InTe [No. 12]
functional: r²SCAN+rVV10
effective electron mass at 15° to the c direction: 0.098 m0
effective electron mass in the b direction: 0.11 m0
effective electron mass at 15° to the a* axis: 0.31 m0
expt.: InTe (tetragonal, I4/mcm): electron mass 0.09 m_e

SrZnNpO$_{5}$ [No. 15]
functional: r2SCAN
effective electron mass at 3° to the c direction: 1.9 m0
effective electron mass in the b direction: 13 m0
effective electron mass at 3° to the a* axis: 15 m0